{"formula": "orthorhombic Na2ZnBr4", "sg": "No. 62", "case": "under biaxial strain of -1.6% in the (001) plane", "xc": "PBEsol", "effective mass of electrons [m_0]": 0.35}
{"formula": "cubic KLaTi2O6", "sg": "No. 225", "xc": "LDA (VWN)", "effective mass of electrons [m_0]": 0.55}